{"formula": "CrWCu8", "sg": "P2/m", "xc": "r2SCAN+rVV10", "computed band gap [eV]": 0.00}